According to DFT-LDA, Cu2MnAlO4 (P-3m1) has a density of states within about 0.2 eV of the Fermi level of 0.369 states/eV per atom, a spin polarisation near the Fermi level of -34.63 % and a largest spin moment on one atom of 2.191 μB.
At the vdW-DF2 level, Sn3Au3CuAg (P3m1) (+1.5% isotropic strain within the (10-10) plane) shows a density of states within about 0.2 eV of the Fermi level of 0.363 states/eV per atom.
According to BLYP, C54-titanium disilicide (+1.5% shear deformation between [100] and [001]) has a density of states within about 0.2 eV of the Fermi level of 0.394 states/eV per atom, an energy relative to the unstrained cell of 0.995 meV/atom and a shear stress of 1.393 GPa.
According to TM, MoVTa (Imma) (+2.4% shear deformation between [010] and [001]) has a density of states within about 0.2 eV of the Fermi level of 0.469 states/eV per atom.
At the r2SCAN meta-GGA level, Co2PbBaO6 (P-6m2) (spin-restricted) shows a density of states within about 0.2 eV of the Fermi level of 1.210 states/eV per atom and an energy relative to the ferromagnetic start of 215.7 meV per Co atom.
At the MN15-L level, Ga4N3P (R3m) (at 8 GPa) shows a density of states within about 0.2 eV of the Fermi level of 0.052 states/eV per atom.
According to r2SCAN meta-GGA, GaZn3Au4Ca2 (P-4m2) (remark: doubtful) has a density of states within about 0.2 eV of the Fermi level of 0.403 states/eV per atom.
At the DFT-LDA level, Cs2MoBr5I (I4mm) (on the lattice of Rb2MoBr5I) shows a density of states within about 0.2 eV of the Fermi level of 0.637 states/eV per atom, a spin polarisation near the Fermi level of 100 % and a largest spin moment on one atom of 1.600 μB.
According to r²SCAN-L, Ag2CeN2 (P-3m1) has a density of states within about 0.2 eV of the Fermi level of 0.177 states/eV per atom.
At the WC level, TaMoSi2C4 (P3m1) (at 2 GPa) shows a density of states within about 0.2 eV of the Fermi level of 0.399 states/eV per atom.
According to HSE12s, V5Ta4 (P-3m1) (remark: doubtful: it relaxed to a cell whose proportions differ from the given one's by over 8%) has a density of states within about 0.2 eV of the Fermi level of 1.032 states/eV per atom.
According to DFT (PBEsol), Sn2Te2Se (Cmc21) (-0.75% uniaxial strain along [100]) has a density of states within about 0.2 eV of the Fermi level of 0.504 states/eV per atom, an energy relative to the unstrained cell of 0.089 meV/atom and a uniaxial stress, positive in tension of -0.188 GPa.
At the OFR2 level, Sr2Pt4Si3 (I-4m2) shows a density of states within about 0.2 eV of the Fermi level of 0.584 states/eV per atom.
At the DFT-LDA level, CdAsI (P2_1/m) ((001) biaxial strain, ε_∥ = +3%, ε_⊥ = 0) shows a density of states within about 0.2 eV of the Fermi level of 0.197 states/eV per atom, an energy relative to the unstrained cell of 13.53 meV/atom and a mean in-plane stress, positive in tension of 2.146 GPa.
At the OFR2 level, PtTaS2Se2 (P2/m) (at 2 GPa) shows a density of states within about 0.2 eV of the Fermi level of 0.538 states/eV per atom.
According to DFT-LDA, TaPtCoZn (F-43m) (remark: not the ground state) has a density of states within about 0.2 eV of the Fermi level of 0.978 states/eV per atom, a mean Fermi velocity of 2.655 10⁵ m/s, a spin polarisation near the Fermi level of -18.29 % and a largest spin moment on one atom of 0.534 μB.